Calculated properties

- layered hexagonal MgMoN2, p-type conduction: HSE06 with spin–orbit coupling (PF/τ)_max (300 K) 3.2 ×10¹⁰ W/(m K² s), (PF/τ)_max (600 K) 9.2 ×10¹⁰ W/(m K² s), (PF/τ)_max (900 K) 16 ×10¹⁰ W/(m K² s)
- stumpflite (PtSb): PBEsol with spin–orbit coupling unscreened plasma energy ħω_pl 6.1 eV, ⟨v_F²⟩^(1/2) 0.78 ×10⁶ m/s, logarithmic average phonon frequency ω_log 8.2 meV, ħω̄_2 10 meV, product λ⟨ω²⟩ of electron-phonon coupling strength and mean-square phonon energy 66 meV², median phonon energy weighted by α²F(ω)/ω 7.1 meV